{"formula": "paired Al_Hf and V_O at the 180° DW on (010) in o-HfO₂ (Pca2_1)", "case": "with the tetragonal pattern kept and the polar layers in register, charge +1, defect at (0, 0, 0) and (0.25, -0.25, 0.25) of the non-polar parent's cell, 3-fold O site, one defect per 53 Å² of wall", "xc": "r2SCAN+rVV10", "remark": "not checked against measurements; the defect partly reverses its neighbours; the wall slides freely from some places; uncorrected for its images' field, which can attract the wall", "binding energy of the defect to the domain wall, positive for attraction [eV]": 0.400}
{"formula": "bismuth substituted for lead at the head-to-tail 90° (101) domain boundary in tetragonal PbTiO₃", "case": "charge +1, defect at (0, 0, 0) of the non-polar parent's cell, one defect per 89 Å² of wall", "xc": "HSE06 on r2SCAN+rVV10 geometries", "remark": "not checked against measurements; the periodic cell distorts the wall's potential step; uncorrected for its images' field, which can attract the wall", "binding energy of the defect to the domain wall, positive for attraction [eV]": 0.093, "absolute energy difference between the two domains [eV]": 0.002}
{"formula": "vacant O site at the 180° domain wall lying in the (010) plane of the polar o-phase (Pca2₁) of HfO₂", "case": "with the tetragonal pattern kept and the polar layers in register, charge 0, defect at (0.25, 0.25, 0.25) of the non-polar parent's cell, 4-fold O site, one defect per 53 Å² of wall", "xc": "r2SCAN+rVV10", "remark": "not checked against measurements", "binding energy of the defect to the domain wall, positive for attraction [eV]": -0.002, "absolute energy difference between the two domains [eV]": 0.001}
{"formula": "wurtzite AlN with a V_Al–O_N pair at the 180° (101̄0) domain boundary", "case": "the zigzag inversion boundary IDB*, charge -2, defect at (0.333, 0.667, 0) and (-0.333, 0.333, 0) of the non-polar parent's cell, one defect per 93 Å² of wall", "xc": "PBEsol on r2SCAN+rVV10 geometries", "remark": "not checked against measurements; uncorrected for its images' field, which can attract the wall", "binding energy of the defect to the domain wall, positive for attraction [eV]": 0.624, "absolute energy difference between the two domains [eV]": 0.000}
{"formula": "Si in place of Hf at the head-to-tail 90° domain wall on (011) in polar orthorhombic (Pca21) HfO2", "case": "a twin that exchanges b and c, by the operation (a,c,b), charge 0, defect at (0, 0, 0) of the non-polar parent's cell, one defect per 74 Å² of wall", "xc": "r2SCAN on r2SCAN+rVV10 geometries", "remark": "not checked against measurements; the wall slides freely from some places", "binding energy of the defect to the domain wall, positive for attraction [eV]": 0.572}
{"formula": "Y substituting for Hf at the 180° domain wall on (010) in ferroelectric orthorhombic (Pca2_1) HfO₂", "case": "with the tetragonal pattern reversed and the polar layers in register, which is locally Pbca, charge -1, defect at (0, 0, 0) of the non-polar parent's cell, one defect per 53 Å² of wall", "xc": "r2SCAN on r2SCAN+rVV10 geometries", "remark": "not checked against measurements; uncorrected for its images' field, which can attract the wall", "binding energy of the defect to the domain wall, positive for attraction [eV]": 0.044, "absolute energy difference between the two domains [eV]": 0.000}
{"formula": "B–Sc pair replacing two host Al atoms at the 180° domain wall lying in the (213̄0) plane of wurtzite (P6_3mc) AlN", "case": "an IDB* with a kink every 2½ cells, whose step moves those kinks, charge 0, defect at (0.333, 0.667, 0) and (-0.667, -0.333, 0) of the non-polar parent's cell, one defect per 82 Å² of wall", "xc": "r2SCAN+rVV10", "remark": "not checked against measurements", "binding energy of the defect to the domain wall, positive for attraction [eV]": 0.261, "absolute energy difference between the two domains [eV]": 0.000}
{"formula": "Y in place of Al paired with O in place of N at the 180° domain wall on (10-10) in wurtzite AlN", "case": "the zigzag inversion boundary IDB*, charge +1, defect at (0.333, 0.667, 0) and (0.333, 0.667, -0.5) of the non-polar parent's cell, one defect per 93 Å² of wall", "xc": "LDA on r2SCAN+rVV10 geometries", "remark": "not checked against measurements; uncorrected for its images' field, which can attract the wall", "binding energy of the defect to the domain wall, positive for attraction [eV]": 0.004, "absolute energy difference between the two domains [eV]": 0.396}
{"formula": "Nb dopant on the Ga sublattice at the (213̄0)-plane 180° domain wall in wurtzite GaN", "case": "an IDB* with a kink every 2½ cells, whose step moves those kinks, charge +2, one defect per 87 Å² of wall", "xc": "r2SCAN on r2SCAN+rVV10 geometries", "remark": "not checked against measurements; uncorrected for its images' field, which can attract the wall", "binding energy of the defect to the domain wall, positive for attraction [eV]": 0.198, "absolute energy difference between the two domains [eV]": 0.000}
{"formula": "a vacancy of O at the 180° domain wall on (100) in polar orthorhombic (Pca21) ZrO2", "case": "with the tetragonal pattern reversed and the polar layers in register, charge 0, defect at (0.25, 0.75, 0.25) of the non-polar parent's cell, 3-fold O site, one defect per 51 Å² of wall", "xc": "HSE06 on r2SCAN+rVV10 geometries", "remark": "not checked against measurements; the wall slides freely from some places", "binding energy of the defect to the domain wall, positive for attraction [eV]": 0.363}
{"formula": "substitutional La on the Hf site at the 90° head-to-tail (011) domain wall of orthorhombic Pca2_1 HfO₂", "case": "a twin that exchanges b and c, by the operation (a,c,b), charge -1, defect at (0, 0, 0) of the non-polar parent's cell, one defect per 74 Å² of wall", "xc": "LDA on r2SCAN+rVV10 geometries", "remark": "not checked against measurements; the periodic cell distorts the wall's potential step; the wall slides freely from some places; the wall is held partway through a step, so it depends on the defects' spacing; uncorrected for its images' field, which can attract the wall", "binding energy of the defect to the domain wall, positive for attraction [eV]": 0.184}
{"formula": "Mn in place of Hf at the 180° domain wall on (010) in polar orthorhombic (Pca21) Hf0.5Zr0.5O2", "case": "with the tetragonal pattern reversed and the polar layers in register, which is locally Pbca, cations ordered in planes that alternate along c, charge 0, defect at (0, 0, 0) of the non-polar parent's cell, one defect per 53 Å² of wall", "xc": "PBEsol on r2SCAN+rVV10 geometries", "remark": "not checked against measurements", "binding energy of the defect to the domain wall, positive for attraction [eV]": -0.001, "absolute energy difference between the two domains [eV]": 0.000}
{"formula": "interstitial Li at the 180° domain wall on (010) in polar orthorhombic (Pca21) Hf0.5Zr0.5O2", "case": "with the tetragonal pattern reversed and the polar layers in register, which is locally Pbca, cations ordered in planes that alternate along c, charge +1, defect at (0, 0, 0.5) of the non-polar parent's cell, one defect per 53 Å² of wall", "xc": "PBEsol on r2SCAN+rVV10 geometries", "remark": "not checked against measurements; uncorrected for its images' field, which can attract the wall", "binding energy of the defect to the domain wall, positive for attraction [eV]": -0.002, "absolute energy difference between the two domains [eV]": 0.000}
{"formula": "Zr substituting for Hf at the 180° domain wall on (010) in ferroelectric orthorhombic (Pca2_1) Hf₀.₅Zr₀.₅O₂", "case": "with the tetragonal pattern reversed and the polar layers in register, which is locally Pbca, cations ordered in planes that alternate along c, charge 0, defect at (0, 0, 0) of the non-polar parent's cell, one defect per 53 Å² of wall", "xc": "LDA on r2SCAN+rVV10 geometries", "remark": "not checked against measurements", "binding energy of the defect to the domain wall, positive for attraction [eV]": 0.000, "absolute energy difference between the two domains [eV]": 0.001}
{"formula": "vacancy of O at the 180° domain wall on (11-20) in R3c LiNbO3", "case": "the Y wall, charge +2, defect at (0.25, 0.625, 0.875) of the non-polar parent's rhombohedral cell, one defect per 82 Å² of wall", "xc": "r2SCAN on r2SCAN+rVV10 geometries", "remark": "not checked against measurements; uncorrected for its images' field, which can attract the wall", "binding energy of the defect to the domain wall, positive for attraction [eV]": 0.070, "absolute energy difference between the two domains [eV]": 0.026}
{"formula": "Si substituting for Zr at the 180° domain wall on (010) in ferroelectric orthorhombic (Pca2_1) ZrO₂", "case": "with the tetragonal pattern kept and the polar layers in register, charge 0, defect at (0, 0, 0) of the non-polar parent's cell, one defect per 54 Å² of wall", "xc": "r2SCAN+rVV10", "remark": "not checked against measurements; the defect partly reverses its neighbours; the wall slides freely from some places; the wall is held partway through a step, so it depends on the defects' spacing", "binding energy of the defect to the domain wall, positive for attraction [eV]": 0.871}
{"formula": "H dopant on the O sublattice at the (213̄0)-plane 180° domain wall in wurtzite ZnO", "case": "an IDB* with a kink every 2½ cells, whose step moves those kinks, charge +1, one defect per 89 Å² of wall", "xc": "LDA on r2SCAN+rVV10 geometries", "remark": "not checked against measurements; uncorrected for its images' field, which can attract the wall", "binding energy of the defect to the domain wall, positive for attraction [eV]": 0.258, "absolute energy difference between the two domains [eV]": 0.001}
{"formula": "Sc substituting for Hf at the 180° domain wall on (010) in ferroelectric orthorhombic (Pca2_1) HfO₂", "case": "with the tetragonal pattern reversed and the polar layers in register, which is locally Pbca, charge -1, defect at (0, 0, 0) of the non-polar parent's cell, one defect per 53 Å² of wall", "xc": "r2SCAN on r2SCAN+rVV10 geometries", "remark": "not checked against measurements; uncorrected for its images' field, which can attract the wall", "binding energy of the defect to the domain wall, positive for attraction [eV]": 0.020, "absolute energy difference between the two domains [eV]": 0.000}
{"formula": "F in place of O at the 180° domain wall on (010) in polar orthorhombic (Pca21) Hf0.5Zr0.5O2", "case": "with the tetragonal pattern reversed and the polar layers in register, which is locally Pbca, cations ordered in planes that alternate along c, charge +1, defect at (0.25, 0.75, 0.25) of the non-polar parent's cell, 3-fold O site, one defect per 53 Å² of wall", "xc": "HSE06 on r2SCAN+rVV10 geometries", "remark": "not checked against measurements; uncorrected for its images' field, which can attract the wall", "binding energy of the defect to the domain wall, positive for attraction [eV]": 0.001, "absolute energy difference between the two domains [eV]": 0.001}
{"formula": "Sc dopant on the Al sublattice at the (213̄0)-plane 180° domain wall in wurtzite AlN", "case": "an IDB* with a kink every 2½ cells, whose step moves those kinks, at +4% biaxial strain across the polar axis, charge 0, one defect per 83 Å² of wall", "xc": "PBEsol on r2SCAN+rVV10 geometries", "remark": "not checked against measurements", "binding energy of the defect to the domain wall, positive for attraction [eV]": 0.154, "absolute energy difference between the two domains [eV]": 0.000}
{"formula": "S dopant on the N sublattice at the (101̄0)-plane 180° domain wall in wurtzite AlN", "case": "the zigzag inversion boundary IDB*, charge +1, one defect per 93 Å² of wall", "xc": "HSE06 on r2SCAN+rVV10 geometries", "remark": "not checked against measurements; a deeper place may be missing; uncorrected for its images' field, which can attract the wall", "binding energy of the defect to the domain wall, positive for attraction [eV]": 0.076}
{"formula": "substitutional Zr on the Nb site at the 180° (112̄0) domain wall of LiNbO₃ (R3c)", "case": "the Y wall, charge -1, defect at (0, 0, 0) of the non-polar parent's rhombohedral cell, one defect per 82 Å² of wall", "xc": "LDA on r2SCAN+rVV10 geometries", "remark": "not checked against measurements; uncorrected for its images' field, which can attract the wall", "binding energy of the defect to the domain wall, positive for attraction [eV]": 0.046, "absolute energy difference between the two domains [eV]": 0.003}
{"formula": "substitutional Zr on the Hf site at the 90° head-to-tail (011) domain wall of orthorhombic Pca2_1 HfO₂", "case": "a twin that exchanges b and c, by the operation (a,c,b), charge 0, defect at (0, 0, 0) of the non-polar parent's cell, one defect per 74 Å² of wall", "xc": "r2SCAN+rVV10", "remark": "not checked against measurements", "binding energy of the defect to the domain wall, positive for attraction [eV]": 0.002, "absolute energy difference between the two domains [eV]": 0.000}
{"formula": "180° domain wall on (101̄0) in wurtzite-type AlN containing a N vacancy", "case": "the zigzag inversion boundary IDB*, at +2% biaxial strain across the polar axis, charge +1, one defect per 93 Å² of wall", "xc": "r2SCAN on r2SCAN+rVV10 geometries", "remark": "not checked against measurements; uncorrected for its images' field, which can attract the wall", "binding energy of the defect to the domain wall, positive for attraction [eV]": 0.186, "absolute energy difference between the two domains [eV]": 0.000}